First-principles data

K₂MnHgCl₆ in P-1, triclinic, I(Cl) (site 2 of 3), 1 in every 18 substituted | PET-OMat-S (machine-learned potential) (remark: not the ground state) | substitution energy 0.81 eV
V₂O₅ in P-1, triclinic, As(V) (5-fold site), 1 in every 8 substituted | DFT-PBEsol (remark: doubtful: it includes the strain energy of another functional's geometry) | substitution energy 5.60 eV
stannite-type Cu₂ZnGeTe₄, Pb(Ge), 1 in every 4 substituted | r²SCAN+rVV10 | substitution energy 0.09 eV
SnTe in Pnma, orthorhombic, Al(Sn), 1 in every 16 substituted | PET-MAD-S 1.6 (machine-learned potential) (remark: doubtful: it includes the strain energy of another functional's geometry) | substitution energy 0.38 eV
SrCuAl₂ in R-3m, rhombohedral, Zr(Sr), 1 in every 8 substituted | DFT (LDA) | substitution energy 0.62 eV
Nb₃WSi₂C₆ in P3m1, trigonal, Hf(Nb) (site 1 of 3), 1 in every 9 substituted | DFT-r2SCAN | substitution energy -0.65 eV
ordered Sc₀.₁₂₅Ga₀.₆₂₅Al₀.₂₅N in Cm, monoclinic, Sn(Ga) (site 5 of 5), 1 in every 10 substituted | SevenNet-0 (machine-learned potential) | substitution energy 1.81 eV
Ti₃Al in P6₃/mmc, hexagonal, Cu(Al), 1 in every 12 substituted | r²SCAN+rVV10 (remark: doubtful: the cells may be in different spin or electronic states, so their differences needn't come from the stated change) | substitution energy 1.36 eV
CdHg₂Te₃ in Pm, monoclinic, Zn(Cd) (site 1 of 2), 1 in every 4 substituted | PET-OMAD-S (machine-learned potential) | substitution energy 0.02 eV
Sc₈GeAs₅ in I-4, tetragonal, P(As) (site 1 of 2), 1 in every 10 substituted | DFT-HSE06 | substitution energy -0.19 eV
ordered In₀.₈Ga₀.₂N in I-4, tetragonal, C(N) (next to 4 In), 1 in every 15 substituted | DFT (LDA) (remark: doubtful: it includes the strain energy of another functional's geometry) | substitution energy 3.87 eV
SrH₂O₂ in Pnma, orthorhombic, Pb(Sr), 1 in every 8 substituted | PET-OMat-S+D3(BJ) (machine-learned potential) | substitution energy 4.26 eV
Nb₃S₄ in P6₃/m, hexagonal, Sn(Nb), 1 in every 12 substituted | SG4 (remark: doubtful: it includes the strain energy of another functional's geometry) | substitution energy 3.67 eV
Ba2CuO3 in Immm, Pd substituting for Cu, 1 in 5 | DFT-r2SCAN | substitution energy -0.27 eV
Zr₃Al₂ in P4₂/mnm, tetragonal, Ti(Zr) (site 2 of 3), 1 in every 24 substituted | DFT-HSE06 (remark: doubtful: it includes the strain energy of another functional's geometry) | substitution energy 0.49 eV
wurtzite GaP in P63mc, B substituting for Ga, 1 in 18 | DFT-HSE06 (remark: doubtful: it includes the strain energy of another functional's geometry) | substitution energy 1.31 eV
FeAl₂ in Fddd, orthorhombic, Mn(Fe), 1 in every 16 substituted | PET-OMat-S+D3(BJ) (machine-learned potential) | substitution energy 0.20 eV
kesterite Cu2ZnSnSe4 in I-4, Li substituting for Cu (site 1 of 2), 1 in 8 | PET-OMAD-S+D3(BJ) (machine-learned potential) | substitution energy -1.77 eV
In₃Se₄ in R-3m, rhombohedral, Pd(In) (3-fold site), 1 in every 12 substituted | TM (remark: doubtful: it includes the strain energy of another functional's geometry) | substitution energy 1.03 eV
Ba₅Bi₂P in P-1, triclinic, C(P), 1 in every 4 substituted | r²SCAN+rVV10+SOC (remark: doubtful: it includes the strain energy of another functional's geometry) | substitution energy 4.50 eV
ordered Cd₀.₅Hg₀.₅S₀.₇₅Te₀.₂₅ in Pm, monoclinic, Ga(Hg) (next to 3 S and 1 Te), 1 in every 8 substituted | MACE-MPA-0 (machine-learned potential) | substitution energy -0.64 eV
hexagonal Ti₅Si₃, Cr(Ti) (15-fold site), 1 in every 20 substituted | DFT-HSE06 (remark: doubtful: it includes the strain energy of another functional's geometry) | substitution energy 1.44 eV
CaNi₄Au₈ in C2/m, monoclinic, Pt(Au) (14-fold site), 1 in every 16 substituted | BLYP (remark: doubtful: it includes the strain energy of another functional's geometry) | substitution energy 0.03 eV
ordered Hg₀.₂₅Zn₀.₇₅Te in P1, triclinic, Sb(Te) (site 4 of 4), 1 in every 16 substituted | DFT-HSE06 | substitution energy 1.80 eV
Cu₂HgI₄ in P-42m, tetragonal, Ga(Hg), 1 in every 4 substituted | DFT-r2SCAN | substitution energy 0.24 eV
ordered Mg₀.₇₅Zn₀.₂₅O in Imm2, orthorhombic, Ga(Zn), 1 in every 4 substituted | DFT (LDA) (remark: doubtful: it includes the strain energy of another functional's geometry) | substitution energy 0.59 eV
Hf₃RhCu₂Al₃ in P31m, trigonal, Zn(Al), 1 in every 9 substituted | DFT-PBEsol | substitution energy 0.79 eV
triclinic BiTaO₄, Mo(Bi) (site 2 of 2), 1 in every 4 substituted | DFT-r2SCAN (remark: doubtful: it includes the strain energy of another functional's geometry) | substitution energy 0.28 eV
gamma′-TaCo₃, Ni(Co), 1 in every 24 substituted | PET-OMat-S (machine-learned potential) | substitution energy -0.18 eV
Rb₂NaScBr₆ in I4/m, tetragonal, I(Br) (2-fold site), 1 in every 30 substituted | BLYP (remark: doubtful: it includes the strain energy of another functional's geometry) | substitution energy 0.67 eV
La3Ni2O6 in I4/mmm, S substituting for O (4-fold site), 1 in 18 | DFT-r2SCAN (remark: doubtful: the cells may be in different spin or electronic states, so their differences needn't come from the stated change) | substitution energy 3.87 eV
ZrTiAs2 in P63mc, Mo substituting for Ti, 1 in 8 | DFT-PBEsol | substitution energy 2.10 eV